Calculated properties

When CsRbK2Pd2Te4 in C2 is calculated with RS-DDH, the theoretical band gap E_g is 1.20 eV.
When the point defect C_N (site 2 of 4) in Ga5N4As in R3m, rhombohedral (1 in 16) is calculated with AM05, the near-Fermi-level density of states (DOS, window half-width ≈ 0.4 eV) is 0.070 states/eV per atom.
When the neutral point defect V_Te in PtGeTe in Pca21, orthorhombic (24-atom cell) is calculated with r²SCAN+SOC, the theoretical HOMO-LUMO energy gap ΔE_HL is 0.016 eV.
When the point defect Pb_In in InAl3P4 in P-4m2, tetragonal (1 in 4) is calculated with optB88-vdW (remark: doubtful: it includes the strain energy of another functional's geometry), the substitution energy E_sub is 1.61 eV.
We ran MS-PBEl on CsCl-type FeSi and found that its near-Fermi-level density of states (DOS, window half-width ≈ 0.4 eV) is 0.284 states/eV per atom.
We ran rVV10 on a sheet of WReS3Se in Cm (1 layer) and found that its near-Fermi-level density of states (DOS, window half-width ≈ 0.2 eV) is 0.525 states/eV per atom.
We ran r²SCAN+SOC on the (110) surface of Rh2AgZn3 in P4/mmm (8.6 Å film) and found that its work function φ is 4.66 eV.
We ran DFT (r2SCAN) on the (110) face of Sr4Mg3Al in P4/mmm, tetragonal (5.7 Å film) and found that its work function φ is 2.61 eV.
We ran HISS on the (010) face of BaN3Cl in P21/m, monoclinic (4.4 Å film) and found that its electron affinity χ is 1.52 eV.
When rutile MgF2 in P42/mnm is calculated with hybrid DFT (HSE06), the theoretical largest eigenvalue gap in the neighborhood of the Fermi level is 9.395 eV and the theoretical HOMO-LUMO energy gap ΔE_HL is 9.395 eV. As measured, it has a band gap of 12.2 eV.
We ran hybrid DFT (HSE06) on the point defect Be_Mg (2-fold site) in MgB7 in C2/m, monoclinic (1 in 8) and found that its substitution energy E_sub is 1.44 eV.
We ran vdW-DF3-opt2 on Zr2Ti3Ni2 in C2/m, monoclinic and found that its near-Fermi-level density of states (DOS, window half-width ≈ 0.2 eV) is 1.240 states/eV per atom.